{"compound": "Al2NP", "space_group": "C222", "system": "S substituting for P (S_P), biaxially strained by +0.8% in the ordered crystal's own (110) plane, 1 out of 8", "method": "r²SCAN", "electronic DOS in a window of about ±0.4 eV centered on the Fermi energy [states/eV per atom]": 0.057}
{"compound": "CrSi2-type tantalum digermanide", "system": "Zn substituting for Ge (Zn_Ge), 5.56% Zn-doped", "method": "AM05", "electronic DOS in a window of about ±0.4 eV centered on the Fermi energy [states/eV per atom]": 0.300}
{"compound": "NiAs-type chromium monoantimonide (11-20)", "space_group": "P63/mmc", "system": "film 8.0 angstroms in thickness", "method": "r²SCAN", "electronic DOS in a window of about ±0.4 eV centered on the Fermi energy [states/eV per atom]": 0.498, "electron spin polarization in an energy window around E_F [%]": 45.93, "largest local magnetic moment (spin contribution) [μ_B]": 3.628}
{"compound": "PdS2Se3Ta2Te", "system": "2D sheet", "method": "r²SCAN", "electronic DOS in a window of about ±0.4 eV centered on the Fermi energy [states/eV per atom]": 0.134}
{"compound": "C5MoSi4", "space_group": "P3m1", "system": "neutral Si-site vacancy (V_Si) (site 4 of 4), periodic cell with 40 atoms", "method": "LDA", "remark": "doubtful: the average over energy may be far from the value at the Fermi level itself, and can even change the other way", "electronic DOS in a window of about ±0.4 eV centered on the Fermi energy [states/eV per atom]": 0.212}
{"compound": "Zn-Al compound Zn3Al5", "space_group": "P2/m", "method": "WC", "electronic DOS in a window of about ±0.4 eV centered on the Fermi energy [states/eV per atom]": 0.324}
{"compound": "WRuN2 (tungsten ruthenium nitride)", "space_group": "P3m1", "method": "GGA-PBE", "electronic DOS in a window of about ±0.4 eV centered on the Fermi energy [states/eV per atom]": 0.534}
{"compound": "Nb4N5", "space_group": "I4/m", "method": "PW91", "electronic DOS in a window of about ±0.4 eV centered on the Fermi energy [states/eV per atom]": 0.234}
{"compound": "Zr3C2 (zirconium carbide)", "space_group": "R-3c", "system": "N substituting for C (N_C), 25% N-doped", "method": "GGA-PBEsol", "electronic DOS in a window of about ±0.4 eV centered on the Fermi energy [states/eV per atom]": 0.622}
{"compound": "BiCuOTe", "space_group": "P4/nmm", "system": "Ni substituting for Cu (Ni_Cu), 1 in every 8 substituted", "method": "GGA-PBE", "electronic DOS in a window of about ±0.4 eV centered on the Fermi energy [states/eV per atom]": 0.235}
{"compound": "AsNbPTa", "space_group": "Imm2", "system": "Si substituting for As (Si_As), 1 in every 9 substituted", "method": "GGA-PBEsol", "electronic DOS in a window of about ±0.4 eV centered on the Fermi energy [states/eV per atom]": 0.247}
{"compound": "SnGe", "space_group": "P-3m1", "system": "P substituting for Ge (next to 1 Ge and 3 Sn), 25% P", "method": "optB88-vdW", "electronic DOS in a window of about ±0.4 eV centered on the Fermi energy [states/eV per atom]": 0.204}